formula  theory  remark  static dielectric constant
amorphous 22In2O3–43.9ZnO–34.1GeO2 (mol%)  DFT (r2SCAN)  a learned potential made the glass  13.027